First-principles data

We ran HSE06 with spin-orbit coupling on antifluorite dimagnesium plumbide (structure from r2SCAN relaxation) and found that its calculated band gap is 0.00 eV.